First-principles data

Q: What does GFN1-xTB (tight binding) give for orthorhombic In2Al2NP3 (space group Amm2) (-3% biaxial strain in the (001) plane)?
A: The E(ε) − E(0) is 10.08 meV per atom and the average in-plane stress (tensile positive) is -2.548 GPa.

Q: What does DFT (PBEsol) give for tetragonal Ti2Mo2Ru (space group I4/mmm)?
A: The elastic modulus C33 is 397.9 GPa, the elastic modulus C44 is 91.23 GPa, the direction-averaged Drude plasma frequency is 5.447 eV, the free-carrier plasma energy in the ab plane is 6.163 eV, the product of resistivity and electron mean free path, averaged over directions is 10.60 10⁻¹⁶ Ω m² and the in-plane ρλ product is 8.258 10⁻¹⁶ Ω m².

Task: estimate the SCAN result for tetragonal RhZn2Ga (space group P4/mmm) (on the lattice of RhCu2Ga).
Answer: DOS near E_F (about ±0.2 eV) 0.339 states/eV per atom and mean Fermi speed 8.571 10⁵ m/s

Q: What does PET-MAD-S 1.6+D3(BJ) (machine-learned potential) give for trigonal RaMgPH (space group P3m1) (+0.5% biaxial strain in the (0001) plane)?
A: The lowest ω_opt(Γ) (< 0 if imaginary) is 107.4 cm⁻¹.

Task: estimate the SG4 result for monoclinic VP2 (space group C2/m).
Answer: DOS near E_F (about ±0.2 eV) 0.180 states/eV per atom

Task: estimate the HSE06 hybrid DFT result for tetragonal InAsS4 (space group I-4).
Answer: computed direct band gap 3.429 eV

Q: What does r²SCAN+D3(BJ) give for Ga2SiO5 (space group Pnnm)?
A: The computed E_gap is 4.20 eV.

Q: What does DD-r²SCANH give for tetragonal Sr2Ca2SbBiO (space group I4mm) (+2% uniaxial strain along [001])?
A: The computed direct band gap is 1.884 eV.

Q: What does DFT (PBEsol) give for orthorhombic ordered VGe0.5Sn0.5 (space group Pmm2)?
A: The average volume per atom is 19.0 Å³/atom.

Task: estimate the SG4 result for hexagonal SrPdO3 (space group P6_322).
Answer: elastic modulus C13 64.35 GPa, elastic modulus C33 261.3 GPa, elastic modulus C44 45.74 GPa, Poisson's ratio (Voigt–Reuss–Hill average) 0.311, longitudinal acoustic velocity (polycrystalline average) 5.331 km/s and polycrystalline transverse sound velocity 2.791 km/s

Q: What does r2SCAN meta-GGA give for NbVSi (space group P4/nmm)?
A: The formation enthalpy is -0.68 eV/atom.

Q: What does PET-MAD-S 1.6+D3(BJ) (machine-learned potential) give for trigonal CdHg2Zn3S6 (space group P3m1)?
A: The average volume per atom is 22.2 Å³/atom.